Computed values

HSEsol run on Zr₃Hf₄C₂N₅ (space group P1, No. 1) finished: electronic density of states near the Fermi level (within about 0.4 eV) = 0.233 states/eV per atom
optB88-vdW run on Y2PdGe2 (space group P4/mbm), (100) surface, 6.8 Å film finished: electron work function = 3.65 eV
DFT (r2SCAN) run on GaRhZr₄(100) slab (space group I422, No. 97), 6.6 Å thick film finished: electronic density of states near the Fermi level (within about 0.2 eV) = 0.817 states/eV per atom
hybrid DFT (HSE06) run on Ti₂HfN(100) slab (space group Cmmm, No. 65), 4.6 Å thick film finished: theoretical electronic band gap = 0.00 eV
DFT (r2SCAN) run on CaLi₂I₄ (space group C2/m, No. 12) finished: theoretical lowest direct band-gap energy E_dir = 4.484 eV
DFT-PBEsol run on NbTaC₂(001) slab (space group I4₁/amd, No. 141), 8.9 Å thick film finished: theoretical electronic band gap = 0.00 eV
r2SCAN+rVV10 run on NiNaO₂(100) slab (space group Pmmn, No. 59), 8.4 Å thick film finished: electronic density of states near the Fermi level (within about 0.2 eV) = 0.306 states/eV per atom, near-EF spin polarization = -42.68 %, maximum spin magnetic moment on a single atom = 1.516 μ_B
DFT (r2SCAN) run on MoTi₃Si₄ (space group Pmmm, No. 47) finished: theoretical electronic band gap = 0.00 eV
hybrid DFT (HSE06) run on stannite Cu2CdSiTe4 (space group I-42m) finished: theoretical width of the largest electronic gap close to EF = 1.316 eV, theoretical gap between the highest occupied and lowest unoccupied levels = 1.316 eV
DFT (r2SCAN) run on Zn₆CuRh (space group Pmm2, No. 25), neutral Cu monovacancy, 32-site supercell finished: electronic density of states near the Fermi level (within about 0.4 eV) = 0.298 states/eV per atom
rev-vdW-DF2 run on GeHfO3 (space group R3m), (11-20) surface, 11.5 Å film (remark: doubtful: it includes the strain energy of another functional's geometry) finished: surface energy γ = 1.03 J/m2
DFT (LDA) run on SnPb₄Se₂Te₃ (space group Fmm2, No. 42), Bi on the Pb site (site 3 of 4), 1 of 12 replaced (remark: doubtful) finished: energy of substitution = 0.99 eV
DFT-PBEsol run on RhRb₄O₄ (space group C2/m, No. 12) (remark: doubtful) finished: orientationally averaged effective hole mass (harmonic average) = 5.607 mₑ
DFT (r2SCAN) run on Sn₂CuPdLa(100) slab (space group P2₁/m, No. 11), 9.1 Å thick film finished: surface energy γ = 1.04 J/m2
WC run on ZnMgGeSiAs₄ (space group I-4, No. 82) finished: atomic volume = 23.5 Å^3/atom
r2SCAN+rVV10 run on luzonite Cu₃AsS₄, Te on the As site, 1 of 5 replaced finished: energy of substitution = 1.32 eV